DFT results

Task: estimate the transition-state theory on rev-vdW-DF2 on r²SCAN+rVV10 geometries result for a single O2 molecule on freestanding graphene with a pore formed by removing one six-carbon ring and substituting N for the 6 edge atoms (remark: not checked against measurements; rough, by a factor of ten or more; no tunnelling).
Answer: log10(k/s⁻¹) for crossing the permeation barrier, per pore, from the gas at 1 bar and 25 °C 2.0 and log10(k/s⁻¹) for crossing the permeation barrier, per pore, from the gas at 1 bar and 400 °C 3.9

Q: What does LAK on r²SCAN geometries give for an In atom (bonded to 6 O; 2.50 Å from the defect) at interstitial H (charge +1; as a hydroxyl; nearest metals Zn at 2.3 Å, In at 2.4 Å, In at 2.5 Å, Zn at 2.6 Å and In at 3.0 Å) in amorphous In-Ga-Zn oxide (In:Ga:Zn = 5:1:6) (remark: such values missed their lab check, which had only other elements; a learned potential made the glass)?
A: The nuclear quadrupole interaction constant C_Q(¹¹⁵In) is -94 MHz.

Task: estimate the r2SCAN result for the recoil ejection of Br from the surface of (111)-oriented Si slab terminated with one H per top atom and then given 5.2 Br-for-H substitutions per nm² (outermost Br atom with 1 Br-Si bond to the surface, recoil along the outward surface normal, 1.15 nm² cell, 0 K) (remark: this method missed its lab check on differences between elements' cohesive energies).
Answer: E_removal (neutral Br to infinite separation, unrelaxed) 3.55 eV

Q: What does ωB97M-V//r²SCAN+rVV10 give for the reaction O-H* + O-InMe2* → (O)2InMe* + CH4 (later ligand exchange; following O-H* + InMe3 → O-InMe2* + CH4; the grafted In is bonded to one O and one OH of the surface) on hydroxylated rutile SnO2(110), with 4.7 terminal OH and 4.7 bridging OH per nm² (1.29 nm² cell) (remark: not checked against measurements; sensitive to the slab's thickness)?
A: The energy change of reaction, final state = separated products is -0.25 eV, the ΔE(ads. products), pre-desorption reaction energy is -0.45 eV and the desorption energy E_des (gaseous product) is 0.20 eV.

Q: What does rev-vdW-DF2 give for dissociation of adsorbed AlBr2 into adsorbed AlBr and an adsorbed Br atom on Al-terminated γ-TiAl(110) (remark: this method missed its lab check)?
A: The intrinsic activation energy of the surface step, from the adsorbed reactant is 0.29 eV.

Task: estimate the HSE06 result for the oxygen-oxygen pair (O_i–O_i) in α-quartz SiO2 (P3_221) (charge -1, spin 1/2, about C1 symmetry, nucleus: O with 1 O at 1.31 Å and 1 Si at 1.97 Å, part of the defect, 1.31 Å from the atom with the most spin).
Answer: oxygen-17 hyperfine interaction tensor eigenvalue closest to zero 36.5 MHz, ¹⁷O A-tensor eigenvalue of intermediate magnitude 40.5 MHz, ¹⁷O principal hyperfine coupling constant (largest in magnitude) -198 MHz and core correction A1c to the ¹⁷O Fermi-contact hyperfine coupling 64.5 MHz

Q: What does DD-r²SCAN give for magnesium incorporated on the silicon sublattice in 4H-SiC (P6_3mc) (global-minimum configuration found for each charge state) (remark: not checked against measurements)?
A: The min eig(Pij), elastic dipole tensor, q = -1, EF − E_VBM = 0 (positive for expansion) is 6.8 eV, the intermediate principal double-force moment of the defect (elastic dipole, positive = expansive), charge -1, Fermi level at the top of the valence band is 12.5 eV and the maximum eigenvalue of the elastic dipole tensor Pij for q = -1 and EF = E_VBM (positive = expansive) is 14.8 eV.

Q: What does r²SCAN+rVV10 give for the band of the Al-N stretch of NH2 bonded to Al (mixed with the motion of the slab's own bonds; the lower in wavenumber of 2 such; 2 modes per cell) at the reacting site before the step N-H* + MoO2Cl2 → N-MoO2Cl* + HCl on AlN(10-10) with 1 ML NH2 atop surface Al and 1 ML H atop surface N (one per site) (cell area 0.9 nm²)?
A: The intensity-weighted mean harmonic frequency is 714 cm-1 and the harmonic frequency ω of the deuterated analog (D for H) is 692 cm-1.